Crystal  Symmetry  Functional  Result  expt.
Ag4HgGe2S7  Cc  r²SCAN  ρ 5.24 g/cm3; decomposition energy (negative if stable) 3 meV/atom; crystal binding energy relative to isolated atoms 3.18 eV per atom  density 5.321 g/cm³ (monoclinic, calculated from X-ray cell)
Ga2S3  P-3m1  r2SCAN+rVV10  ΔH_f -0.75 eV per atom  Ga2S3 (Cc): formation enthalpy -122.8 kcal/mol (298 K)
Y5Se6S2  P4332  r²SCAN  shear modulus 20 GPa; E 51 GPa  -
Ba3SrRu2O9  P63/mmc  HSE06  calculated bandgap energy 2.63 eV  -